Q: What does r2SCAN give for an O vacancy near the interface of SiO<sub>2</sub> on the polar faces of GaN (2.5 Å into the amorphous SiO2 from interface 1, the Ga face, (0001), of GaN against SiO2, at a site bonded to 2 Si) (remark: one site in one model; a metastable level in HSE06; the same calculation in HSE06 missed its lab check)?
A: The E(+1/0) − E<sub>V</sub>, with E<sub>V</sub> of GaN is 0.35 eV.

Q: What does r2SCAN+rVV10//rev-vdW-DF2 give for the reaction PH* → H* + P* on Mo/N-terminated β-Mo2N(001) (remark: not checked against measurements; the program warned about an electronic state)?
A: The reaction energy with each species adsorbed separately is -0.56 eV.

Q: What does r2SCAN+rVV10 give for initially unpassivated InP(110) with fluorine adsorbed to an areal density of 20.4 atoms/nm² (1.47 nm² cell) (remark: a rebuilt layer, which a real surface needn't reach)?
A: The average Bader charge before modification on lifted surface P bonded to 3 added F is -0.82 e, the ⟨q<sub>Bader</sub>⟩ after modification, lifted surface P bonded to 3 added F is 2.57 e, the average length of the intact P–In back bonds before surface modification (lifted surface P bonded to 3 added F) is 2.509 Å and the mean intact P–In back-bond length after modification for a raised surface P atom bound to 3 added F is 2.696 Å.

Q: What does r2SCAN+rVV10 give for a zero-bias junction of w-Al<sub>0.67</sub>Sc<sub>0.33</sub>N(0001) with V-terminated VN(111) on both sides (8 cation planes thick, ordered alloy with zigzag chains of the rarer cation, rock-salt VN strained to fit the film, abrupt single-domain model, at the interface that the polarization points toward) (remark: not checked against measurements; an electrode reconstructed)?
A: The 2D density of Al(film)···V(electrode) close contacts is 21.7 per nm², the shortest contact distance between film Al and electrode V atoms is 2.81 Å and the average Al(film)–V(electrode) bond length is 2.91 Å.

Q: What does PBEsol ΔSCF on r2SCAN+rVV10 geometries give for a surface Ga atom (bonded to 4 O, and to O of the adsorbate; 2.2 Å below the adsorbate-free surface's top heavy atom) beside intact adsorbed MoO2Cl2 on bare a-InGaZnO<sub>4</sub> (coverage 0.86 per nm²) (remark: its lab check passed, but had no case like this; one small patch, and a learned potential made the glass; partly dissociated, with a bond stretched by over 18%; its calibration, in a metal, may not carry over; at best metastable, as a reacted form is lower)?
A: The Ga 2p3/2 binding energy (referenced to the vacuum level of the adsorbate-free surface, calibrated to one measured line) is 1123.33 eV.

Task: estimate the RPBE result for a complex of a substitutional Sn atom and a vacancy in Al (Fm-3m, no. 225) (in the lowest form on its migration path) (remark: the same calculation in PBEsol missed its lab check).
Answer: relaxation volume 6.4 Å^3

Task: estimate the r2SCAN result for an O atom (bonded to 2 In and 2 Zn; 3.02 Å from the defect) at an O vacancy (charge +2; the missing O was bonded to 2 In and 2 Zn; nearest metals Zn at 2.3 Å, In at 2.4 Å, Zn at 2.5 Å, In at 2.6 Å and Zn at 3.0 Å) in non-crystalline In–Ga–Zn oxide with [In]:[Ga]:[Zn] = 5:1:6 (remark: such values missed their lab check; a learned potential made the glass).
Answer: ¹⁷O quadrupole coupling constant (C_Q) 1.91 MHz and EFG tensor asymmetry 0.71

Task: estimate the harmonic transition-state theory on optB88-vdW//rev-vdW-DF2 result for the reaction CHCHC* → CHC* + CH* on Co/Si-terminated CoSi(100) precovered with 16.2 Si per nm² (1.17 nm² cell) (remark: the same calculation in rev-vdW-DF2 missed its lab check on clean surfaces' barriers; the surface itself rearranges; the layer rearranges into a lower form than its reference; the layer is metastable; only an estimate, as no saddle converged).
Answer: log10 of the rate constant of the forward reaction in s⁻¹ at 200 °C -0.3, log10 of the rate constant of the forward reaction in s⁻¹ at 300 °C 2.1, log10 of the rate constant of the forward reaction in s⁻¹ at 400 °C 3.8 and log10 of the reverse rate constant in s⁻¹ at 300 °C, per site at unit coverages -3.9

Task: estimate the PBEsol + Boltzmann transport with a constant relaxation time result for Au<sub>2</sub>InGa<sub>2</sub> (P6<sub>3</sub>/mmc, no. 194) (r2SCAN structure) (remark: the same calculation in r2SCAN missed its lab check on Hall coefficients for a constant mean free path).
Answer: ordinary Hall effect (OHE) coefficient in a weak a-axis magnetic field at 295 K (negative for electrons) 0.005 ×10⁻¹⁰ m³/C, initial slope dρ_H/dB of the ordinary Hall resistivity at 295 K for B ∥ c (negative if electron-like) 1.70 ×10⁻¹⁰ m³/C and orientation-averaged normal Hall coefficient at 295 K (low field, negative for n-type conduction) 0.569 ×10⁻¹⁰ m³/C

Q: What does HSE06 give for RhGa3 (P42/mnm) (r2SCAN structure)?
A: The ballistic-limit conductance per cross-sectional area, current crossing the (001) plane is 0.156 ×10¹⁵ S/m², the ballistic-limit conductance per cross-sectional area, current crossing the (100) plane is 0.113 ×10¹⁵ S/m², the ballistic-limit conductance per cross-sectional area, current crossing the (110) plane is 0.111 ×10¹⁵ S/m², the ballistic-limit conductance per cross-sectional area, current crossing the (101) plane is 0.134 ×10¹⁵ S/m² and the ballistic-limit conductance per cross-sectional area, current crossing the (111) plane is 0.129 ×10¹⁵ S/m².

Task: estimate the PBE0-D3(BJ)//ωB97X-D3(BJ) result for dissociative electron attachment to gas-phase CF<sub>3</sub>Cl yielding CF<sub>2</sub>Cl⁻ + F (remark: not checked against measurements).
Answer: thermochemical reaction threshold ΔE(0 K) 3.29 eV

Task: estimate the LAK on r2SCAN geometries result for an In atom (bonded to 4 O; to 5 O without the defect; 2.61 Å from the defect) at an O vacancy holding one H (charge +1; as H on metal; the missing O was bonded to 3 In and 1 Zn; nearest metals Zn at 2.1 Å, In at 2.1 Å, In at 2.6 Å, In at 3.1 Å and In at 3.2 Å) in amorphous In-Zn mixed oxide with a molar In-to-Zn ratio of 1:2 (remark: such values missed their lab check, which had only other elements; a learned potential made the glass).
Answer: ¹¹⁵In nuclear quadrupole coupling constant (C_Q) 300 MHz

Q: What does LDA give for zb-GaN:Ca,Si with Ca on 16.7% and Si on 16.7% of cation sites (stress-free, one quasi-random Ga32Ca8Si8N48 cell) (remark: not checked against measurements)?
A: The cell length a is 4.514 Å.

Q: What does PBE0-D3(BJ)//ωB97X-D3(BJ) give for the gas-phase dissociative ionization e⁻ + GaMe3(NH3) → GaMe3 + NH3⁺ + 2 e⁻ (remark: not checked against measurements)?
A: The thermochemical reaction threshold ΔE(0 K) is 10.68 eV.

Q: What does RPBE ΔSCF on r2SCAN+rVV10 geometries give for a surface N atom (bonded to H and 3 Ti, and to Ti of the adsorbate; 0.1 Å above the adsorbate-free surface's top heavy atom; one of 2 alike) beside the adsorbed product of the step N-H* + TiCl4 → N-TiCl3* + HCl on (111)-oriented TiN with one NH on every N site of the next growth layer (coverage 1.08 per nm²) (remark: its lab check passed, but had no case like this; an idealized termination; the product may have lower forms)?
A: The BE(N 1s) relative to the Fermi edge with single-line experimental calibration is 396.87 eV and the E<sub>B</sub>(N 1s) − E<sub>B</sub>(substrate N 1s) is -0.35 eV.

Task: estimate the HSE06 ΔSCF on r2SCAN+rVV10 geometries result for an O atom (in C12H15HfO; bonded to H and Hf; accepting 2 H bonds from O) of the adsorbed product of the step O-Hf(MeCp)2(OMe)* + H2O → O-Hf(MeCp)2(OH)* + MeOH (earlier: Hf(MeCp)2Me(OMe) binds at O-H and loses Me as CH4) on OH-terminated α-cristobalite SiO<sub>2</sub>(101) bearing 4.9 single Si–OH groups per square nanometer (coverage 0.61 per nm²) (remark: not checked against measurements; the product may have lower forms).
Answer: E<sub>B</sub>(O 1s) − E<sub>B</sub>(O 1s of O bonded to 2 H in gas-phase H<sub>2</sub>O) -2.49 eV